1. Cu5Ge in C2/m: r2SCAN meta-GGA average volume per atom 12 Å³ per atom
2. IrPtSn4 in P4/mmm: r2SCAN meta-GGA unit cell dimension a 4.532 Å, unit-cell parameter c 6.418 Å, density 10.86 g/cm³, ⟨d$_{NN}$⟩ 2.766 Å, shortest interatomic distance 2.761 Å
3. (110) Al$_2$AgMn surface in P4/mmm, 3.9 Å thick: r2SCAN+SOC (remark: doubtful) DOS within ~0.2 eV of E$_F$ 0.572 states/eV per atom
4. cubic monocalcium silicate perovskite, Hf dopant on a Ca site (HfCa), substitution level 1/8: r2SCAN+D3(BJ) computed largest spacing between adjacent energy levels near the Fermi level 4.721 eV, computed energy gap between occupied and unoccupied states 0.000 eV
5. BiRuSc$_2$ in P4/mmm, Mn dopant on a Sc site (MnSc), substitution level 1/16: HSE06 hybrid DFT (remark: doubtful: it includes the strain energy of another functional's geometry) ΔE$_{sub}$ 1.1 eV
6. (110) PtRu$_3$GeSi$_3$ surface in P4mm, 6.3 Å thick: HSE06 hybrid DFT DOS within ~0.2 eV of E$_F$ 0.295 states/eV per atom
7. eitelite MgNa$_2$C$_2$O$_6$, Ga dopant on a C site (GaC), substitution level 1/8: optB88-vdW total magnetic moment per cell 1 μB, maximum atom-resolved spin moment 0.153 μB
8. ordered Sn$_{0.5}$Si$_{1.5}$GeC in Fmm2, neutral Ge antisite on the Si site (GeSi) (site 2 of 2), 32-atom supercell, elemental reference states: r2SCAN meta-GGA (remark: doubtful: the cells may differ in a second way, such as a distortion that only some of them made, so their differences needn't come from the stated change) formation energy E$_f$ 0.0 eV
9. Mn2Fe2Co in I4/mmm, Mg substituting for Mn, 1 in 10: PBEsol+DMFT largest lasting magnetic moment of any d shell in the paramagnetic regime 1.915 μB, largest equal-time local magnetic moment of any d shell 2.526 μB
10. rutile germanium(IV) oxide in P4$_2$/mnm, Se dopant on a Ge site (SeGe), substitution level 1/16: r2SCAN+D3(BJ) ΔE$_{sub}$ 5.5 eV
11. InIr$_2$Zr in I4/mmm, Sn dopant on an In site (SnIn), substitution level 1/8: r2SCAN meta-GGA ΔE$_{sub}$ 0.1 eV
12. Hf5TiN6 in P-6m2, neutral Ti-on-Hf antisite (site 1 of 3), 48-atom cell, from the pure elements: HSE06 hybrid DFT (remark: doubtful: it includes the strain energy of another functional's geometry) formation energy E$_f$ 0.3 eV
13. AlZr$_2$Sc in P4/mmm: HSE06 hybrid DFT bulk modulus 90 GPa
14. Fr4OCl2 in I4/mmm, (100) surface, 14.5 Å film: HSE06 hybrid DFT conduction band minimum below the vacuum level 1.4 eV
15. PbIn$_2$Br$_6$ in R3: r2SCAN meta-GGA unit cell dimension a 7.548 Å, unit-cell parameter c 18.68 Å
16. Al$_4$FeV$_3$Mn$_8$ in Pm$\bar{3}$m: PET-OMat-S (machine-learned potential) bulk modulus 144 GPa
17. AlGa$_6$TiAs$_8$ in P1, middle dopant pair: r2SCAN meta-GGA total magnetic moment per cell 2 μB, maximum atom-resolved spin moment 0.859 μB
18. GeSiS$_3$ in P2$_1$/c, two-dimensional (2D) nanosheet, 2 monolayers: r2SCAN meta-GGA computed smallest valence-to-conduction band gap at the same k-point 2.557 eV
19. Pd$_7$Ca in Fm$\bar{3}$m, Au dopant on a Pd site (AuPd) (next to 12 Pd), substitution level 1/28: BLYP DOS within ~0.4 eV of E$_F$ 1.135 states/eV per atom
20. NiCo$_2$Fe$_3$ in P4mm: DFT (PBEsol) elastic constant C$_{13}$ 127.1 GPa, elastic constant C$_{33}$ 192.3 GPa, elastic constant C$_{44}$ 101.6 GPa, maximum atom-resolved spin moment 2.429 μB, Poisson's ratio (Hill) 0.356, longitudinal wave speed c$_L$ in a polycrystal 5.149 km/s
21. Au3Ag2Sn2 in C2/m, (001) surface, 12.7 Å film: r2SCAN meta-GGA WF 4.7 eV
22. RhMn$_3$Nb$_2$ in P6$_3$/mmc, Ru dopant on a Rh site (RuRh), substitution level 1/6: DFT-LDA (remark: doubtful: it includes the strain energy of another functional's geometry) ΔE$_{sub}$ 0.4 eV
23. Ta3W2Mo in Cmmm: HSE06 hybrid DFT bulk modulus 259 GPa
24. (010) orthorhombic AISe surface, 8.5 Å thick: HSE06 hybrid DFT computed smallest valence-to-conduction band gap at the same k-point 1.926 eV; vs measured: bulk AgInSe2 (chalcopyrite, I-42d): band gap 1.24 eV
25. MnZnY$_2$O$_6$ in C2/m, neutral Zn-site vacancy (VZn), 40 atoms/cell: HSE06 hybrid DFT computed largest spacing between adjacent energy levels near the Fermi level 3.007 eV, computed energy gap between occupied and unoccupied states 0.000 eV, total magnetic moment per cell 10 μB, maximum atom-resolved spin moment 2.745 μB
26. Pd8CuIn2, (100) film, about 13 Å thick (on the ordered crystal's own axes): HSE03 (remark: doubtful: this k-mesh is coarse for a metal) WF 4.3 eV
27. Au2Cu3 in P4/m, Ag substituting for Au, 1 in 12: r2SCAN meta-GGA ΔE$_{sub}$ 0.3 eV
28. (11$\bar{2}$0) B$_5$PAs$_3$Sb surface in R3m, 5.1 Å thick: r2SCAN+D3(BJ)-ATM (remark: doubtful) WF 5.5 eV
29. Mg2Hg2Se3S in Pm: r2SCAN meta-GGA θ$_D$^el 189.8 K
30. NiCoHf$_2$Si$_2$ in R3m, neutral Ni antisite on the Si site (NiSi) (next to 3 Co and 1 Ni), 24 atoms/cell: r2SCAN+rVV10 DOS within ~0.4 eV of E$_F$ 0.570 states/eV per atom, spin polarization ratio near the Fermi energy -13.58 %, total magnetic moment per cell 2.557 μB, maximum atom-resolved spin moment 0.880 μB
31. (010) La$_6$SbBi$_5$ surface in C2/m, 6.9 Å thick: r2SCAN meta-GGA (remark: doubtful) DOS within ~0.2 eV of E$_F$ 0.447 states/eV per atom
32. Mo$_6$Nb$_2$CN$_7$ in P3m1: r2SCAN meta-GGA unit cell dimension a 2.882 Å, unit-cell parameter c 22.80 Å